Simulation summary

Within r2SCAN+SOC, a Pb dopant on a Ru site (PbRu) in B2 RuSi (doped with 6.25% lead) is found to have an electronic DOS in a window of about ±0.4 eV centered on the Fermi energy of 0.298 states/eV per atom.

the orthorhombic BaZnOS(110) surface (Pca21) (film 10.2 angstroms in thickness) was studied in HSE06, where its VBM depth below vacuum equals 4.82 eV.